First-principles data

When a defect pair of F at the O position and an O vacancy defect (FO–VO) in α-quartz SiO<sub>2</sub> (P3<sub>2</sub>21) (net spin 1 μB at charge +2 and 0 μB at charge +1, in a metastable form at charge +2) is calculated with r2SCAN (remark: one charge is never the lowest (negative U); the pair isn't bound at some charges; one charge would lose its carrier to a band; such values missed their lab check), the effective phonon energy ħΩ in charge state +2, along the +2/+1 configuration coordinate is 25 meV, the reorganization energy in charge state +1, from the optimized geometry of charge state +2 is 2.61 eV, the HR factor, q = +1, starting at the q = +2 geometry is 53, the effective phonon energy ħΩ in charge state +1, along the +2/+1 configuration coordinate is 45 meV and the FWHM at 0 K of the luminescence from electron capture by a centre of charge +2 is 0.78 eV. When Ta migration by the vacancy mechanism in NbN (P-6m2) (on Nb's site, paired with a vacancy of Nb) is calculated with r2SCAN, the Bader atomic charge of tantalum in the transition-state configuration is 1.83 e, the transition-state tantalum magnetic moment is 0.02 μ_B, the relaxation volume ΔV<sub>rel</sub> at the transition state is -2.2 Å3 and the closest Ta-N contact in the saddle-point configuration is 2.14 Å. When AlAs (F-43m) with Zn on 3.12% of the Al sites (6.8×10²⁰ cm⁻³) (periodic array of neutral dopants, at the undoped r2SCAN lattice, no spin-orbit coupling) is calculated with TASK on r2SCAN geometries (remark: the same calculation in HSE06 missed its lab check), the calculated doping-induced band gap change between the host-like band edges is -0.054 eV. We ran r2SCAN on HSE06 geometries on a defect pair of a P vacancy defect and the H interstitial (v<sub>P</sub>–H<sub>i</sub>) in GaP (charge +1, spin 1/2, about Cs symmetry, nucleus: Ga with 4 P at 2.36 Å, 3.86 Å from the atom with the most spin) (remark: this charge is never the stable one) and found that its spin density integrated over the atom's Voronoi cell is 0.021 electrons.